We ran r2SCAN on a Ga atom (bonded to 4 O and 1 H; to 5 O without the defect; 1.77 Å from the defect) at an O vacancy holding two H (charge 0; as two H on metals; the missing O was bonded to 1 In, 1 Ga and 1 Zn; nearest metals Zn at 2.1 Å, Ga at 2.2 Å, In at 2.6 Å, Ga at 2.8 Å and Zn at 3.1 Å) in In-Ga-Zn oxide (amorphous, 1:4:1 metal atomic ratio) (remark: such values missed their lab check; a learned potential made the glass) and found that its ⁷¹Ga NMR quadrupolar coupling parameter C_Q is 11.1 MHz and its EFG tensor asymmetry is 0.72.

When a Ga atom (with a share of the trapped electrons; neighbours O at 1.89, 1.90 and 1.93 Å; nearest metal Ga at 2.63 Å; 1.65 Å from the defect) at an O vacancy (charge 0; the missing O was bonded to 3 Ga; nearest metals Ga at 1.6 Å, Ga at 1.7 Å, Ga at 2.3 Å, Ga at 3.2 Å and Ga at 3.3 Å) in amorphous Ga-Zn oxide (Ga:Zn = 5:1) is calculated with LAK on r2SCAN geometries (remark: such values missed their lab check; a learned potential made the glass; includes a lasting rearrangement of the glass), the ⁷¹Ga NMR quadrupolar coupling parameter C_Q is -20.3 MHz and the EFG tensor asymmetry is 0.41.

When a Ga atom (bonded to 4 O; 2.35 Å from the defect) at an O vacancy holding two H (charge +2; as one H on metal and a hydroxyl; the missing O was bonded to 2 In and 1 Ga; nearest metals Ga at 1.9 Å, In at 2.3 Å, In at 2.4 Å, In at 3.4 Å and Ga at 3.5 Å) in amorphous indium gallium oxide with an atomic In:Ga ratio of 1:2 is calculated with HSE06 on r2SCAN geometries (remark: such values missed their lab check; a learned potential made the glass; includes a lasting rearrangement of the glass; the sign means little, as η is near 1), the ⁷¹Ga NMR quadrupolar coupling parameter C_Q is -17.3 MHz.

We ran r2SCAN on a Ga atom (with a share of the trapped electrons; neighbours O at 1.91, 1.92 and 1.95 Å; nearest metal In at 2.66 Å; 1.57 Å from the defect) at an O vacancy holding one H (charge -1; as H on metal; the missing O was bonded to 1 In and 2 Ga; nearest metals Ga at 1.6 Å, In at 1.7 Å, Ga at 2.2 Å, Ga at 3.3 Å and In at 3.4 Å) in amorphous indium gallium oxide with an atomic In:Ga ratio of 1:5 (remark: such values missed their lab check; a learned potential made the glass; metals trap two of the electrons, and in HSE06 such forms are almost never as stable as charge +1; includes a lasting rearrangement of the glass; the sign means little, as η is near 1) and found that its ⁷¹Ga NMR quadrupolar coupling parameter C_Q is 22.6 MHz and its EFG tensor asymmetry is 0.99.

When a Ga atom (bonded to 4 O; to 5 O without the defect; 2.05 Å from the defect) at an O vacancy (charge +2; the missing O was bonded to 3 Ga; nearest metals Ga at 1.6 Å, Ga at 2.1 Å, Ga at 2.2 Å, Ga at 3.1 Å and Ga at 3.3 Å) in amorphous-phase Ga2O3 is calculated with LAK on r2SCAN geometries (remark: such values missed their lab check; a learned potential made the glass; includes a lasting rearrangement of the glass), the ⁷¹Ga NMR quadrupolar coupling parameter C_Q is 32.9 MHz.

When a Ga atom (bonded to 4 O; to 5 O without the defect; 2.18 Å from the defect) at an O vacancy holding one H (charge +1; as H on metal; the missing O was bonded to 2 Ga and 2 Zn; nearest metals Ga at 1.7 Å, Ga at 2.2 Å, Zn at 2.5 Å, Zn at 2.5 Å and Zn at 2.9 Å) in amorphous Ga-Zn oxide (Ga:Zn = 2:1) is calculated with HSE06 on r2SCAN geometries (remark: such values missed their lab check; a learned potential made the glass), the ⁷¹Ga NMR quadrupolar coupling parameter C_Q is 31.9 MHz.